Computed values

| Formula | Symmetry | System | Functional | Result |
|---|---|---|---|---|
| Zr₃C₂ | P-3m1 | ε_biax = +0.75% in the (11-20) plane | DFT (PBEsol) | mean density of states in a window of roughly ±0.2 eV centred on E_F 0.481 states/eV per atom; energy difference ΔE with respect to the unstrained lattice 1.635 meV atom⁻¹; ⟨σ_∥⟩ (tension positive) 2.258 GPa |
| Sr2YLaIr | P4/mmm | - | r2SCAN meta-GGA | mean density of states in a window of roughly ±0.2 eV centred on E_F 0.962 states/eV per atom; orientationally averaged unscreened plasma frequency 2.547 eV; Drude plasma frequency for light polarized in the basal plane 2.575 eV; free-carrier plasma energy in the c direction 2.490 eV; direction-averaged ρλ 29.74 10⁻¹⁶ Ω m²; in-plane ρ_0 × λ (⊥ c) 29.57 10⁻¹⁶ Ω m² |
| MoPtNi₂ | I-4m2 | - | GAM | mean density of states in a window of roughly ±0.2 eV centred on E_F 0.834 states/eV per atom; average electron speed at the Fermi level 2.738 10⁵ m/s |
| ScTi₂B₆ | P6/mmm | - | r2SCAN meta-GGA | mean density of states in a window of roughly ±0.2 eV centred on E_F 0.181 states/eV per atom |
| ZrNbCSi | P-3m1 | fixed ZrNbCGe cell | HSE06 hybrid DFT | mean density of states in a window of roughly ±0.2 eV centred on E_F 0.290 states/eV per atom |
| MoIr₂Ga | P4/mmm | - | HSE06 hybrid DFT | mean density of states in a window of roughly ±0.2 eV centred on E_F 0.255 states/eV per atom; average electron speed at the Fermi level 8.114 10⁵ m/s |
| VMo₃Ru₄ | P-6m2 | - | OFR2 | mean density of states in a window of roughly ±0.2 eV centred on E_F 0.987 states/eV per atom; spin polarization near the Fermi level -0.31 %; maximum atom-resolved spin moment 0.883 Bohr magnetons |
| NbRhPtCu | I-4m2 | - | WC | mean density of states in a window of roughly ±0.2 eV centred on E_F 0.426 states/eV per atom; average electron speed at the Fermi level 5.563 10⁵ m/s |
| Sr₆AsN | C2/m | [100] axis strained uniaxially by -2% | TASK | mean density of states in a window of roughly ±0.2 eV centred on E_F 0.695 states/eV per atom |
| LaMgAg | I4/mmm | - | DFT (PBEsol) | mean density of states in a window of roughly ±0.2 eV centred on E_F 1.022 states/eV per atom; isotropic shear modulus μ (Hill approximation) 7.86 GPa; Young's modulus (Voigt–Reuss–Hill average) 22.37 GPa; elastic modulus C11 54.23 GPa; elastic modulus C12 47.24 GPa; elastic modulus C13 44.22 GPa |
| Re₃Si₄ | I4/mmm | pressure: 8 GPa | AM05 | mean density of states in a window of roughly ±0.2 eV centred on E_F 0.381 states/eV per atom |
| Hf₃ZrCN₂ | I4mm | - | HSE06 hybrid DFT | mean density of states in a window of roughly ±0.2 eV centred on E_F 0.381 states/eV per atom |
| ordered Ba₀.₅Ca₀.₅CuP | P-3m1 | - | DFT (PBEsol) | mean density of states in a window of roughly ±0.2 eV centred on E_F 0.205 states/eV per atom; isotropic shear modulus μ (Hill approximation) 46.76 GPa; Young's modulus (Voigt–Reuss–Hill average) 115.8 GPa; elastic modulus C11 157.4 GPa; elastic modulus C12 38.33 GPa; elastic modulus C13 47.26 GPa |
| HfPbSe₃Te | P3m1 | ε_biax = +1.6% in the (0001) plane | r2SCAN+D3(BJ) | mean density of states in a window of roughly ±0.2 eV centred on E_F 0.166 states/eV per atom; energy difference ΔE with respect to the unstrained lattice 4.545 meV atom⁻¹; ⟨σ_∥⟩ (tension positive) 1.612 GPa |
| YScCu₂Ga₂ | P-3m1 | pressure: 6 GPa | DFT (PBEsol) | mean density of states in a window of roughly ±0.2 eV centred on E_F 0.492 states/eV per atom |
| ZrZnAl₂ | P4/mmm | - | LDA (VWN) | mean density of states in a window of roughly ±0.2 eV centred on E_F 0.253 states/eV per atom |
| NbAsS | Immm | [001] axis strained uniaxially by +1.5% | r2SCAN meta-GGA | mean density of states in a window of roughly ±0.2 eV centred on E_F 0.763 states/eV per atom; energy difference ΔE with respect to the unstrained lattice 1.743 meV atom⁻¹; stress along the uniaxial loading direction (positive for tension) 2.277 GPa |
| La₂Ru₂Zn | Immm | - | BLYP | mean density of states in a window of roughly ±0.2 eV centred on E_F 0.586 states/eV per atom |
| SrIrGe₂ | R-3m | fixed SrNiGe₂ cell | DFT-LDA | mean density of states in a window of roughly ±0.2 eV centred on E_F 0.474 states/eV per atom; average electron speed at the Fermi level 4.756 10⁵ m/s |
| TaVCrRu | P4mm | - | HSE06 hybrid DFT | mean density of states in a window of roughly ±0.2 eV centred on E_F 0.221 states/eV per atom; average electron speed at the Fermi level 4.923 10⁵ m/s |
| MoNi₂ | P6/mmm | - | r2SCAN+rVV10 | mean density of states in a window of roughly ±0.2 eV centred on E_F 0.799 states/eV per atom; average electron speed at the Fermi level 4.359 10⁵ m/s |
| Ca₃Ag₂Si | P4/mmm | - | r2SCAN+SOC | mean density of states in a window of roughly ±0.2 eV centred on E_F 0.457 states/eV per atom |
| Hf4N | Pm-3m | - | M06-SX | mean density of states in a window of roughly ±0.2 eV centred on E_F 0.563 states/eV per atom |
| VO | R-3m | - | DFT (PBEsol) | mean density of states in a window of roughly ±0.2 eV centred on E_F 0.692 states/eV per atom; average electron speed at the Fermi level 4.649 10⁵ m/s |